Calculated properties

When SrCeO3 (P3m1) (-2% biaxial strain in the (0001) plane) is calculated with DFT (PBE), the total energy per atom referenced to zero strain is 9.762 meV/atom and the mean biaxial stress (tension positive) is -4.922 GPa.
We ran DFT (PBE) on GaAlNAs (Pmm2) and found that its density of states at the Fermi level is 0.175 states/eV per atom and its average Fermi velocity is 4.127 10⁵ m/s.